First-principles data

Al₈P₅Sb₃ (Amm2, no. 38), neutral V_P center (site 1 of 4), 32-atom cell, from the pure elements / hybrid DFT (HSE06) (remark: doubtful: it includes the strain energy of another functional's geometry) / ΔEf: 4.5 eV
Mo₂CrPtN (P4/mmm, no. 123), neutral Cr_Mo center, 30-atom cell, from the pure elements / r2SCAN+rVV10 (remark: doubtful: it includes the strain energy of another functional's geometry) / ΔEf: -0.3 eV
TiWCo3Al3 (P-4m2), Mn substituting for W, 1 in 4 / DFT (r2SCAN) / substitutional energy: -0.9 eV
USb2 (P4/nmm), P substituting for Sb (5-fold site), 1 in 16 / DFT (r2SCAN) (remark: doubtful: the cells may be in different spin or electronic states, so their differences needn't come from the stated change) / electronic density of states near the Fermi level (within about 0.4 eV): 0.883 states/eV per atom
NaSr₃Be₃B₃O₉F₄ (R3m, no. 160), neutral V_B center, 46-atom cell / DFT (r2SCAN) / maximum local spin moment: 0.849 μ_B
IrPt₂S₆ (C2/m, no. 12) / rVV10 (remark: without LO-TO splitting) / highest optical phonon frequency at Γ: 336 1/cm
(112̄0) Co₄NiCu₂ surface (R3̄m, no. 166), 3.7 Å film / DFT (r2SCAN) / electronic density of states near the Fermi level (within about 0.2 eV): 0.715 states/eV per atom / spin polarisation near the Fermi level: -60.54 % / maximum local spin moment: 2.035 μ_B
(112̄0) Sr₂AuN surface (R3m, no. 160), 5.7 Å film / DFT (PBEsol) / specific surface energy: 0.8 J/m²